Q: What does PBEsol+SOC give for BaAgSn(100) (No. 129) (thickness t = 12.2 Å)?
A: The work function is 3.05 eV.

Task: estimate the SCAN+rVV10 result for SrCa<sub>2</sub>Te<sub>3</sub>(010) (No. 71) (thickness t = 16.1 Å) (remark: doubtful: it includes the strain energy of another functional's geometry).
Answer: surface energy 0.42 J/m²

Task: estimate the r2SCAN+D3(BJ) result for Pd<sub>10</sub>Sn<sub>2</sub>TeSe<sub>3</sub> (No. 38).
Answer: density of states within about 0.4 eV of the Fermi level 0.422 states/eV per atom and energy of mixing from Pd5SnTe2 and Pd5SnSe2 in the I4/mmm structure -0.454 meV/atom

Task: estimate the DFT (PBEsol) result for a neutral yttrium-site vacancy (VY) (site 3 of 4) in Y<sub>4</sub>MnGe<sub>8</sub> (No. 25) (26-site supercell).
Answer: mean outward shift of the defect site's first shell of neighbours -0.132 Å and largest shift of a host atom 0.286 Å

Q: What does SG4 give for a zirconium dopant on a hafnium site (ZrHf) in MgHfPd<sub>2</sub> (No. 225) (1 out of 8)?
A: The density of states within about 0.4 eV of the Fermi level is 0.601 states/eV per atom.

Task: estimate the r2SCAN meta-GGA result for the (100) surface of GdAlO3 perovskite (Pnma) (10.6 Å film).
Answer: surface energy 1.66 J/m²

Task: estimate the r2SCAN+SOC result for a neutral fluorine-site vacancy (VF) (site 2 of 2) in RbPd<sub>2</sub>F<sub>5</sub> (No. 74) (32-site supercell).
Answer: density of states within about 0.4 eV of the Fermi level 0.304 states/eV per atom

Q: What does r2SCAN meta-GGA give for a bismuth dopant on an antimony site (BiSb) in InAlPSb (No. 156) (doped with 25% bismuth)?
A: The lattice constant a is 4.230 Å, the lattice constant c is 7.111 Å, the mean distance from the doped site to its 4 nearest neighbours is 2.760 Å and the change in volume per atom is 1.022 %.

Task: estimate the HSE06 hybrid DFT result for RbTiSe<sub>2</sub> (No. 15).
Answer: volume 33.7 Å³ per atom

Q: What does r2SCAN meta-GGA give for a neutral iridium-on-tantalum antisite defect (IrTa) (14-fold site) in Ta<sub>8</sub>Ir (No. 139) (27-site supercell)?
A: The mean outward shift of the defect site's first shell of neighbours is -0.001 Å and the largest shift of a host atom is 0.176 Å.

Task: estimate the MACE-MPA-0 (machine-learned potential) result for FeSN (No. 31).
Answer: shear modulus (Hill average) 75.69 GPa, Young's modulus (Hill average) 194.5 GPa, highest zone-centre vibration of the computed cell 532.5 cm⁻¹, Poisson's ratio (Hill average) 0.285, longitudinal speed of sound in a polycrystal 6.761 km/s and transverse speed of sound in a polycrystal 3.708 km/s

Task: estimate the r2SCAN meta-GGA result for a neutral lanthanum-on-gallium antisite defect (LaGa) (site 3 of 3) in La<sub>2</sub>Au<sub>3</sub>ZnGa<sub>4</sub> (No. 115) (30-site supercell).
Answer: mean outward shift of the defect site's first shell of neighbours 0.357 Å and largest shift of a host atom 0.513 Å